bilayer of GaSe-type Ga2SSe (S-Ga-Ga-Se from the bottom) on ZrS2 midway between AbC AbbA and AbC BccB stacking, site letters run upward, cations lowercase and anions uppercase, layers constrained to equal in-plane lattice constants
functional: optB86b-vdW
remark: not checked against measurements; sensitive to the choice of valence shells
energy relative to AbC AbbA stacking: 23.33 meV per unit cell
interlayer distance between facing atomic planes: 3.135 angstrom

bare a-HfO2, recoil ejection of O from the surface, O atom 1.21 Å below the topmost atom, with 3 O-Hf bonds to the surface, 11.13 eV recoil along the outward surface normal, 1.19 nm² cell, 0 K, single trajectory
functional: r2SCAN molecular dynamics
remark: a learned potential made the glass
ΔE_pot at 59.83 fs: 9.23 eV
ΔE_pot at 77.35 fs: 9.54 eV

third transition state in the aqueous cleavage of the Si-O bond of Si(NH2)(OH)2-OSiH3 (a cluster model of silicon oxynitride) by OH⁻ with N(CH3)4⁺, 3 further explicit waters, etchant at 1 mol/L, its parts already together, associative path; at this point: H transfer
functional: B3LYP-D4/C-PCM
Si-O bond distance (bond to the leaving group): 1.759 angstrom
imaginary-mode frequency ν_i (magnitude): 804 1/cm

Mg/Si co-substituted wurtzite AlN with cation-site fractions of 16.7% Mg and 16.7% Si, film orientation (0001), biaxial strain 0%, one Al32Mg8Si8N48 SQS, switching path: uniform, via layered hexagonal
functional: HSE06 on r2SCAN+rVV10 geometries
remark: not checked against measurements
transition-state energy for polarization switching, relative to the initial polar state: 432.1 meV per formula unit

surface-hydroxylated α-Al2O3(0001) with both non-bridging (5.1 nm⁻²) and bridging (5.1 nm⁻²) OH, band of the antisymmetric Al-O stretch of OH bonded to three Al (mixed with the bend of OH bonded to Al; motion of the slab's own bonds; 9 modes per cell), computational cell 1.4 nm² in area
functional: DFT (PBEsol)
remark: such values missed their lab check in r2SCAN+rVV10
intensity-weighted centroid of the harmonic frequencies: 614 1/cm

α-cristobalite SiO2(101) slab bearing 4.9 single silanols (≡Si-OH) per square nanometer of surface, band of the O-H stretch of hydrogen-bonded OH bonded to Si (one mode per cell) at the reacting site after the step Zr-O-H* + HfCl4 → Zr-O-HfCl3* + HCl (earlier: ZrCl4 binds at O-H and loses Cl as HCl, then H2O replaces the grafted group's Cl with OH, releasing HCl (three times)), computational cell 1.6 nm² in area
functional: r2SCAN+rVV10
remark: such values missed their lab check in r2SCAN+rVV10; the product may have lower forms
band position (harmonic approximation): 3546 1/cm
harmonic wavenumber after deuteration (H → D): 2587 1/cm

polar Pca2₁ Hf0.5Zr0.5O2 with cation-site fractions of 6.25% Sr and 12.5% Ta, stress-free, one Hf13Zr13Ta4Sr2O64 SQS, homogeneous ferroelectric reversal, oxygen shifting across the cation planes via the Pbcm phase
functional: r2SCAN+rVV10
remark: this method missed its lab check; real films switch at far lower fields
intrinsic E_c from the steepest slope of the path (forward): 14.0 MV/cm
backward intrinsic coercive field (maximum-slope estimate from the switching path): 15.4 MV/cm

Al3Ru2 (I4/mmm), Os2Al3-type crystal, [100] shear loading on (010), cell otherwise free to relax
functional: r2SCAN meta-GGA
change in volume when sheared to 21% strain: 3.7 %

SiH3CH3(ads) → SiH2CH3(ads) + H(ads) on Si-terminated RhSi(011), MnP structure with axes b < a < c, at an Rh precoverage of 20.2 nm⁻², slab area 1.58 × 10⁻¹⁴ cm² per cell
functional: harmonic transition-state theory on optB88-vdW//rev-vdW-DF2
remark: the same calculation in rev-vdW-DF2 missed its lab check on clean surfaces' barriers; it may split as it lands; the saddle has no imaginary mode on a rigid slab; the saddle is mainly another motion than the bond's breaking; further bonds break past the saddle
log10 of the forward rate constant in s⁻¹ at 200 °C: 12.4
log10 of the forward rate constant in s⁻¹ at 300 °C: 12.4
log10 of the forward rate constant in s⁻¹ at 400 °C: 12.4

ScF3(100) at its fivefold site, reaction Sc(CH3COO)3* → Sc vacancy + Sc(CH3COO)3(g) at a top Sc atom (originally bonded to 5 F), 1.62 nm² cell
functional: r2SCAN+rVV10
remark: not checked against measurements; a state may be metastable; includes a rearrangement of the surface; the vacancy's form may be peculiar to r2SCAN+rVV10
desorption energy of the etching product: 5.74 eV

bare GaAs(110), C atom (in C2H6N; bonded to 3 H and N; one of 2 alike) of the adsorbed product of the step Ti(NMe2)4 → Ti(NMe2)3* + NMe2*, coverage 0.74 per nm²
functional: r2SCAN+rVV10
remark: the product may have lower forms
smallest bond length d(C–H): 1.09 angstrom
longest C–H bond length: 1.10 angstrom
bond distance R(C–N): 1.44 angstrom
height relative to the topmost heavy atom of the surface before adsorption: 2.4 angstrom

amorphous In-Zn-O with In:Zn = 5:1, O atom (of a hydroxyl; neighbours In at 2.05 Å (which has 4 O), In at 2.18 Å (6 O); H at 0.978 Å; 0.98 Å from the defect) at interstitial H (charge -1; as a hydroxyl; nearest metals In at 2.7 Å, In at 2.7 Å, In at 2.9 Å, In at 3.3 Å and In at 3.3 Å)
functional: r2SCAN ΔSCF
remark: a learned potential made the glass; metals trap two of the electrons, and in HSE06 such forms are almost never as stable as charge +1; includes a lasting rearrangement of the glass; without the cell's charged background, about 0.2 eV higher per unit of positive charge
ΔE_B(O 1s) with respect to the pristine-film O average: 1.57 eV